h-BN [P63/mmc], Si on B's site next to Si on B's site, at the measured lattice, charge +1, spin 1/2, about C1 symmetry, nucleus: B with 3 N at 1.43 to 1.46 Å, 2.63 Å from the atom with the most spin by r2SCAN on HSE06 geometries (remark: in a test radical the isotropic part was over 25% off the all-electron value) => isotropic ¹¹B hyperfine coupling a -1.45 MHz, axial ¹¹B hyperfine coupling b (A∥ = a + 2b) 0.57 MHz